DFT results

Compound, Symmetry, Functional, Result
LiPaSeS2, P21/m, r²SCAN + spin-orbit coupling, energy separation of the spin-split valence bands 0.00 meV; valence-band spin-splitting strength αv 0.00 eV Å; conduction-electron spin splitting 0.00 meV; conduction-band spin-splitting constant α 0.00 eV Å
CsAlSi₃O₈, P1̄, DFT-r2SCAN, Al quadrupolar coupling magnitude 3.23 MHz; highest pure quadrupole resonance frequency of aluminum 0.884 MHz
SrIr₂Al₁₀, Cmcm, DFT-r2SCAN, NN Ir–Al separation 2.59 Å; Al–Al nearest-neighbor distance 2.67 Å; NN Sr–Al separation 3.20 Å
KGaZrBr₆, P3̄1c, r²SCAN+rVV10 shifted to the HSE06 gap, ordinary refractive index at 589 nm 2.33; index of refraction along c at a wavelength of 589 nm 2.01
GeSiO4, I-4, GW (G0W0@r²SCAN), theoretical band-gap energy 8.63 eV
Li3Al2RhO6, C2/m, DFT-r2SCAN, E_above_hull 0.0 meV per atom; cohesion energy 5.32 eV per atom; volumetric mass density 4.47 g cm⁻³
SeS, C2, r²SCAN+rVV10, 46 component of the elastic stiffness tensor in Voigt notation 0.0 GPa
CsLiPaTe₃, P2₁/m, DFT-HSE06, theoretical band-gap energy 2.17 eV